Simulation summary

| Crystal | Symmetry | Case | Method | Result |
|---|---|---|---|---|
| GaAlO3 | Pnma | - | HSE06+BSE | reflectance at 589 nm 10.85 %; refractive index at 589 nm 1.983 |
| InSn2TaO6 (indium tin tantalum oxide) | Fm-3m | - | HSE06+BSE | reflectance at 589 nm 23.40 %; refractive index at 589 nm 2.874 |
| Hf2V3Os | R-3m | - | DFT (PBEsol) | reflectance at 589 nm 63.20 %; refractive index at 193 nm 1.219 |
| HfZrVSe6 | R3 | on the lattice of HfZrTaSe6 | rev-vdW-DF2 | reflectance at 589 nm 33.78 %; refractive index at 589 nm 2.722; extinction coefficient at 589 nm 1.609; refractive index at 193 nm 1.872; extinction coefficient at 193 nm 1.597 |